First-principles data

Calculations on $\mathrm{Hf_{Fe}}$ in ferrite (iron) with DFT (PBEsol) yield a site-projected magnetic moment at the solute, μ$_{solute}$ of -0.2 μ_B and a defect-induced magnetic moment change ΔM of -3.7 μ_B.